Computed values

DFT-PBEsol run on InBiO2, (10-10) film, about 9 Å thick (on the ordered crystal's own axes), with As for the outermost Bi finished: work function = 4.41 eV
hybrid DFT (HSE06) run on Pu (space group Fddd), (010) surface, 6.9 Å film finished: calculated electronic band gap = 0.00 eV; vs experiment: bulk Pu (γ, orthorhombic, Fddd): band gap 0 eV (metallic, no gap)
DFT (r2SCAN) run on TiCoSi (space group P4/nmm), neutral cobalt vacancy, 24-atom cell, from the pure elements finished: formation energy E_f = 2.08 eV
hybrid DFT (HSE06) run on CdZn3S3Se (space group P3m1), neutral Zn-on-Cd antisite (next to 1 S and 3 Se), 48-atom cell, from the pure elements finished: formation energy E_f = -0.54 eV
hybrid DFT (HSE06) run on ZrTi3V8 (space group P3m1), Cr substituting for V (site 1 of 4), 1 in 24 (remark: doubtful: it relaxed to a cell whose proportions differ from the given one's by over 8%) finished: DOS near E_F (about ±0.4 eV) = 0.977 states/eV per atom
DFT (r2SCAN) run on V5MoFe2 (space group I4/mmm), molybdenum-site chromium, 1 in 4 finished: lattice parameter a = 5.842 Å, unit-cell parameter c = 5.824 Å, mean distance between the dopant and its 8 nearest neighbours = 2.492 Å, atomic volume change ΔΩ/Ω_0 = -1.191 %
MN12-SX run on Sc4C3 (space group I-43d), carbon-site germanium, 1 in 12 finished: calculated maximum bandgap in the neighbourhood of the Fermi energy = 0.966 eV, calculated E_gap (HOMO-LUMO) = 0.966 eV
DFT (r2SCAN) run on Pd4Au3Al (100) (space group I4/mmm), 10.2 Å film finished: surface energy = 1.39 J m-2
optB88-vdW run on monoclinic LaTaO4 (space group P2_1/c), oxygen-site carbon (site 3 of 4), 6.25% C finished: calculated E_gap (HOMO-LUMO) = 0.786 eV
optB88-vdW run on Ti6AlSn (space group P-3m1) (remark: doubtful: it includes the strain energy of another functional's geometry) finished: ΔH_f = -0.24 eV per atom
r2SCAN+rVV10 run on Mg3SSe2 (010) (space group Cc), 12.4 Å film finished: EA = 3.02 eV
DFT (r2SCAN) run on Pd8Zn3P2 (space group Cmmm) finished: atomic volume = 15.3 Å^3/atom
hybrid DFT (HSE06) run on K2ZrF6 (space group C2/c), (110) surface, 11.3 Å film finished: average nearest-neighbor distance = 2.204 Å, film thickness measured between the outermost atomic centers = 10.06 Å, smallest interatomic separation = 2.017 Å
DFT (r2SCAN) run on IrRh2Zn (space group I-4m2) finished: atomic volume = 13.7 Å^3/atom
r2SCAN+rVV10 run on Cu2CoBr4 (101) (space group I-42m), 14.8 Å film finished: ionization potential = 5.72 eV
PET-OMat-S (machine-learned potential) run on VFe2Sn2Pb (space group Cmmm) finished: G_VRH = 60.94 GPa, Hill Young's modulus E_H = 147.2 GPa, highest Γ-point phonon frequency of the simulation cell = 282.1 cm^-1, VFe2Sn3–VFe2Pb3 mixing energy (Cmmm endmembers as reference) = -13.76 meV atom⁻¹, ν_H = 0.208, longitudinal wave velocity of the polycrystalline aggregate = 4.335 km/s
SG4 run on Cs2Li3GaO4 (space group Ibam), lithium-site sodium (site 2 of 2), 1 in 12 finished: calculated maximum bandgap in the neighbourhood of the Fermi energy = 3.726 eV, calculated E_gap (HOMO-LUMO) = 3.726 eV
hybrid DFT (HSE06) run on Mg4IrPtIn2 (11-20) (space group P-6m2), 11.5 Å film finished: DOS near E_F (about ±0.2 eV) = 0.472 states/eV per atom
hybrid DFT (HSE06) run on SmS2 (space group P2_1/c) finished: total magnetic moment per atom = 1.67 Bohr magnetons per atom
DFT (r2SCAN) run on CoAg2Cu (space group Cm), copper-site zinc, 1 in 9 finished: lattice parameter a = 4.764 Å, lattice constant b = 2.737 Å, unit-cell parameter c = 9.097 Å, mean distance between the dopant and its 12 nearest neighbours = 2.720 Å, atomic volume change ΔΩ/Ω_0 = 0.975 %
mTASK run on BaAg2GaGe, slab cut parallel to the (100) plane, about 9 Å thick (on the ordered crystal's own axes) finished: DOS near E_F (about ±0.2 eV) = 0.518 states/eV per atom
OFR2 run on ordered HfSe1.4Te0.6 (space group P3m1) finished: DOS near E_F (about ±0.4 eV) = 0.207 states/eV per atom
DFT-PBEsol run on Be4SiC3N8 (space group C2) finished: ΔH_f = -0.70 eV per atom
DFT (r2SCAN) run on Sc2Pd12BiSb (space group I4/mmm) finished: density ρ = 10.86 g cm⁻³, average nearest-neighbor distance = 2.786 Å, lattice parameter a = 8.018 Å, unit-cell parameter c = 8.079 Å, average bond length from Sb to its 12 closest atoms = 2.843 Å, average bond length from Bi to its 12 closest atoms = 2.884 Å
mBEEF run on Y4CuIn (space group P2_1/m), yttrium-site strontium (12-fold site), 1 in 16 (remark: doubtful: it includes the strain energy of another functional's geometry) finished: substitution energy E_sub = 0.53 eV
DFT (LDA) run on MgNbRuAl (space group F-43m) finished: calculated maximum bandgap in the neighbourhood of the Fermi energy = 0.324 eV, calculated E_gap (HOMO-LUMO) = 0.324 eV
DFT (LDA) run on PbCdSn2Te4 (space group Imma) (remark: doubtful: it includes the strain energy of another functional's geometry) finished: ΔH_f = -0.29 eV per atom
vdW-DF3-opt1 run on Sr2Sb2Te, slab cut parallel to the (101) plane, about 12 Å thick (on the ordered crystal's own axes), with As for the outermost Sb finished: work function = 2.77 eV
PET-OMat-S (machine-learned potential) run on MgNb2Ir2 (space group P4/mbm) finished: C44 = 73.12 GPa, ν_H = 0.389
rVV10 run on InGa2TeSe2 (space group Cm) finished: ΔH_f = -0.43 eV per atom
DFT (r2SCAN) run on Ba3PdPt2Mn3Ga3 (space group Cm) finished: total magnetic moment per atom = 1.00 Bohr magnetons per atom
DFT-PBEsol run on Sb3Se4, ultrathin sheet finished: lattice parameter a = 4.144 Å, lattice constant b = 7.239 Å, thickness between the outermost atoms = 9.778 Å